Calculated properties

formula, symmetry, case, method, remark, specific surface energy [J m⁻²]
(100)-oriented YCoSn surface, Pnma, 7.2 Å thick layer, HSE06 hybrid DFT, doubtful: it includes the strain energy of another functional's geometry, 1.43
Rh2AgZn3, P4/mmm, "(110) surface, 8.6 Å film", HISS, doubtful: it includes the strain energy of another functional's geometry, 1.57
(101)-oriented MgYSc4 surface, P4/mmm, 9.6 Å thick layer, r2SCAN meta-GGA, -, 1.17
(001)-oriented BaAuGa2 surface, Cmcm, 7.2 Å thick layer, HSE06 hybrid DFT, doubtful: it includes the strain energy of another functional's geometry, 0.68
(11-20)-oriented SrHOCl surface, P63mc, 4.1 Å thick layer, r2SCAN+D4, doubtful: it includes the strain energy of another functional's geometry, 0.53
(110)-oriented ordered HgS0.5Se0.5 surface, I-42d, 12.7 Å thick layer, r2SCAN+rVV10, -, 0.32
HgGeSe, Pmn21, "(100) surface, 9.7 Å film", HSE06 hybrid DFT, doubtful: it includes the strain energy of another functional's geometry, 0.16
(100)-oriented CaMgCu surface, Pbcm, 11.4 Å thick layer, DFT (PBEsol), -, 0.69
(10-10)-oriented Ti2NSb surface, P63/mmc, 13.9 Å thick layer, DFT (PBEsol), -, 2.16
SrNiCu2, R-3m, "(10-10) surface, 5.9 Å film", HSE06 hybrid DFT, doubtful: it includes the strain energy of another functional's geometry, 1.17
(110)-oriented VNi2Al3 surface, P4/mmm, 7.8 Å thick layer, MACE-MPA-0 (machine-learned potential), -, 1.60
(100)-oriented NbW2 surface, Cmmm, 9.6 Å thick layer, DFT (PBEsol), -, 3.91
(100)-oriented Zr5In surface, Cmmm, 8.8 Å thick layer, DFT (PBEsol), -, 1.70
MgInBr3, Pnma, "(010) surface, 5.9 Å film", DFT (PBEsol), -, 0.23
(100)-oriented YCuAs2 surface, I4/mmm, 3.9 Å thick layer, GAM, doubtful: it includes the strain energy of another functional's geometry, 0.71
(11-20)-oriented HgZn3S3Te surface, P3m1, 4.0 Å thick layer, r2SCAN+SOC, doubtful: it includes the strain energy of another functional's geometry, 0.21